compound  space group  case  functional  remark  result
monoclinic HfO$_{2}$  No. 14  Ca substituting for Hf paired with an O vacancy, O sublattice position coordinated by 3 Hf atoms, mean separation 2.08 Å, total spin magnetization 0 μB (charge state +2), 1 μB (charge state +1), metastable state of the +1 defect  DFT-HSE06  one charge is never the lowest (negative U); such values missed their lab check  emission FWHM at 0 K for electron capture in charge state +2 0.47 eV
the aqueous cleavage of the Ge-Si bond of GeH(SiH3)2-SiH3 (a cluster model of SiGe) by OH⁻ with N(CH3)4⁺  -  3 further explicit waters, etchant at 1 mol/L, its parts already together, direct path with no adduct  PBE0-D3(BJ)/SMD//B3LYP-D4  this method missed its lab check; the change with temperature is unreliable; ωB97M-V's barriers for Ge and SiGe are far above those from measured etch rates  log10 of the per-bond transition state theory rate in s⁻¹ at 80 °C with 1 M preformed etchant complex -5.8
MoN  No. 62  Cl interstitial, alternative low-energy site, Cl kicks out a host N atom and occupies its site, coordinated by 6 Mo and 8 N, 0.10 Å from the nearest ideal N position, with host N displaced off-lattice  DFT-r2SCAN  -  lowest of the three local vibrational mode energies of Cl (host atoms fixed) 41 meV; Cl vibrational energy ħω (middle of three modes, frozen host lattice) 48 meV; highest vibrational mode energy ħω of Cl (host atoms fixed) 49 meV
gaseous Ni(OOH)Cl  -  -  ωB97X-D3(BJ)  -  dipole moment μ 2.64 D
cubic SrTiO$_{3}$ (Pm-3m) doped with Hf on 12.5% of the Ti sites (2.1×10²¹ cm⁻³)  -  without spin-orbit coupling, periodic arrangement of neutral dopant atoms, undoped bulk r2SCAN cell dimensions  TASK on r2SCAN geometries  not checked against measurements; forms that distort the whole host were lower  E(lowest split CBM level, doped) − E$_{CBM}$(undoped) 0.060 eV; CB-edge spectral weight in the lowest split level 68 %; doping-induced shift of the second-lowest level of the split conduction band edge 0.457 eV; spectral weight of the second-lowest level of the split conduction band edge 28 %
orthorhombic HfO$_{2}$(100) film on an amorphous Al$_{2}$O$_{3}$ substrate  -  model's 57 O atoms bonded to three Al in the amorphous Al2O3 in a stack  PBEsol on HSE06 geometries  atoms' shifts narrowly missed their lab check; one small model of the interface  average initial-state oxygen 1s core-level binding energy shift with respect to the mean line position within the amorphous Al$_{2}$O$_{3}$ 0.07 eV; initial-state O 1s XPS shift (minimum, referenced to the average peak position inside the amorphous Al$_{2}$O$_{3}$ film) -0.73 eV; highest O 1s core-level BE shift excluding final-state effects, referenced to the mean line inside the amorphous Al$_{2}$O$_{3}$ 1.01 eV
α-Al$_{2}$O$_{3}$  -  Na substituting for Al, charge -1, spin 1/2, about C1 symmetry, nucleus: O with 3 Al at 1.87 to 1.96 Å and 1 Na at 2.10 Å, with the most spin  r2SCAN on HSE06 geometries  -  ¹⁷O C$_{Q}$ -8.99 MHz; ∫(ρ↑ − ρ↓) dV over the atom's Voronoi cell 0.570 electrons
SiC  No. 216  constant hydrostatic P = −2 GPa, tension ∥ [100], other σ$_{ij}$ relaxed, σ and ε referenced to the state under P alone  DFT-r2SCAN  -  interatomic distance of the most elongated Si-C neighbor pair at 0% strain in tension 1.891 Å; interatomic distance of the most elongated Si-C neighbor pair at 1% strain in tension 1.895 Å; interatomic distance of the most elongated Si-C neighbor pair at 2.5% strain in tension 1.900 Å; interatomic distance of the most elongated Si-C neighbor pair at 5% strain in tension 1.911 Å; interatomic distance of the most elongated Si-C neighbor pair at 7.5% strain in tension 1.923 Å; interatomic distance of the most elongated Si-C neighbor pair at 10% strain in tension 1.936 Å